First-principles data

Calculations on rhombohedral Cd6Hg2SeSTe6 (space group R3m) with PET-MAD-S 1.6 (machine-learned potential) yield an energy of formation of -0.5 eV/atom.

With PET-OMat-S (machine-learned potential), we obtain for HfMoN2 (space group P-6) an energy of formation of -1.0 eV/atom.